First-principles data

[HSE] RbCl₃(100) slab (P-1), 22.0 Å thick (remark: doubtful: the cell may not be fully relaxed): specific surface energy = 0.06 J m-2
[r²SCAN] InAg₂BaSe₄(100) slab (I-42m), 10.8 Å thick: specific surface energy = 0.39 J m-2
[HSE] Pt₂YBaP₂(11-20) slab (P-3m1), 6.2 Å thick (remark: doubtful: it includes the strain energy of another functional's geometry): specific surface energy = 1.18 J m-2
[AM05] Ti₂Sr₃O₆(101) slab (I4/mmm), 11.5 Å thick (remark: doubtful: it includes the strain energy of another functional's geometry): specific surface energy = 1.01 J m-2
[r²SCAN] RuB2 (Pmmn), (100) surface, 4.3 Å film: specific surface energy = 2.85 J m-2
[GGA-PBEsol] GaBiO4 (Cmmm), (100) surface, 9.9 Å film: specific surface energy = 1.35 J m-2
[HSE03] Na₃Fr₂I₅(010) slab (C2/m), 7.4 Å thick (remark: doubtful: it includes the strain energy of another functional's geometry): specific surface energy = 0.16 J m-2
[GGA-PBEsol] NiMn₂Cr(110) slab (P4/mmm), 4.1 Å thick (remark: doubtful): specific surface energy = 2.36 J m-2
[r2SCAN+SOC] AuNb₃(110) slab (P4/mmm), 7.1 Å thick (remark: doubtful: it includes the strain energy of another functional's geometry): specific surface energy = 2.06 J m-2
[r²SCAN] Hf5VRu4 (P4/mmm), (110) surface, 4.5 Å film (remark: not the ground state; doubtful): specific surface energy = 2.19 J m-2
[HISS] VCs₃O₂S₂(100) slab (Imm2), 13.0 Å thick (remark: doubtful: it includes the strain energy of another functional's geometry): specific surface energy = 0.02 J m-2
[GGA-PBEsol] InAl2P3 (Cc), (010) surface, 5.9 Å film: specific surface energy = 0.91 J m-2
[BEEF-vdW] Ba6Sr8Ni (R-3), (11-20) surface, 11.3 Å film (remark: doubtful: it includes the strain energy of another functional's geometry): specific surface energy = 0.38 J m-2
[r²SCAN] Al₃CuIr₂Hf₃(10-10) slab (P-62m), 12.4 Å thick: specific surface energy = 2.34 J m-2
[HSE] AlIrTcTa(110) slab (F-43m), 6.5 Å thick (remark: doubtful: it includes the strain energy of another functional's geometry): specific surface energy = 3.14 J m-2
[PET-MAD-S 1.6 (machine-learned potential)] MgCs₂Br₄(100) slab (I4/mmm), 5.4 Å thick: specific surface energy = 0.16 J m-2